* Cd2TaAlB8 in P6/mmm: rev-vdW-DF2 V/N 10.5 Å^3/atom